[r2SCAN+rVV10] clean Si(001)-2x1, rebonded SB-stepped, reaction Ge2H6(g) → Ge2H5* + H* (dissociative adsorption) at two neighbouring rebonded atoms at a step's foot (bare Si and bare Si), 4.73 nm² cell (remark: not checked against measurements; other bonds change too; the steps were kept buckled, though a level form with spins is lower in some methods): adsorption energy of the reactant before it reacts (negative values mean binding) = -0.80 eV
[RPBE//r2SCAN+rVV10] Si0.5Ge0.5(100)-(2×1):H surface (one H per dimer atom), reaction Si-H* + WF6 → Si-WF5* + HF (ligand exchange on a hydrogen-ended surface), 1.22 nm² cell (remark: not checked against measurements; one random arrangement of the alloy): adsorption energy of the reactant before it reacts (negative values mean binding) = 0.22 eV, ΔE_rxn from the separated reactants to the separated products = 1.48 eV, reaction energy ΔE, separated reactants → adsorbed products (before desorption) = 1.66 eV, desorption energy of the gas-phase product = -0.18 eV
[ωB97M-V//r2SCAN+rVV10] α-cristobalite SiO2(101) with single silanols (one OH per surface Si) at 4.9 per nm², reaction O-Zr(NMe2)3* + NH3 → O-Zr(NH2)(NMe2)2* + HNMe2 (co-reactant's ligand exchange; following O-H* + Zr(NMe2)4 → O-Zr(NMe2)3* + HNMe2; the grafted Zr is bonded to one O and one OH of the surface), 1.63 nm² cell (remark: not checked against measurements): adsorption energy of the reactant before it reacts (negative values mean binding) = -0.76 eV, reaction energy at the most stable site found, from separated reactants to separated products = -0.03 eV
[r2SCAN+rVV10] hydroxylated monoclinic HfO2(-111), with 2.3 terminal OH and 2.3 bridging OH per nm², reaction O-MoO2Cl* + H2O → O-MoO2(OH)* + HCl (co-reactant's ligand exchange; following O-H* + MoO2Cl2 → O-MoO2Cl* + HCl; the grafted Mo is bonded to two O of the surface), 1.31 nm² cell (remark: not checked against measurements): adsorption energy of the reactant before it reacts (negative values mean binding) = -1.48 eV, ΔE_rxn from the separated reactants to the separated products = 0.28 eV, reaction energy ΔE, separated reactants → adsorbed products (before desorption) = 0.00 eV, desorption energy of the gas-phase product = 0.28 eV
[HSE06-D3(BJ)//r2SCAN+rVV10] Ge(100)-(2×1) with OH-Ge-Ge-H dimers, all oriented the same way along the row, reaction O-H* + AlCl3 → O-AlCl2* + HCl (first ligand exchange), 1.28 nm² cell (remark: not checked against measurements): adsorption energy of the reactant before it reacts (negative values mean binding) = -2.43 eV, ΔE_rxn from the separated reactants to the separated products = -1.29 eV, reaction energy ΔE, separated reactants → adsorbed products (before desorption) = -1.54 eV, desorption energy of the gas-phase product = 0.25 eV